Simulation summary

a Si dangling bond (backed by three O) near the interface of SiO2 on the polar faces of 4H-SiC, 4.6 Å into the amorphous SiO2 from interface 1, the Si face, (0001), of 4H-SiC against SiO2, total charge 0, reaction: Si-H + HCl → Si-Cl + H2 by RPBE (remark: one path at one site in one model; the products have a lower arrangement; not checked against measurements) → energy of the final state relative to the neutral passivated site alone and HCl in the gas 0.19 eV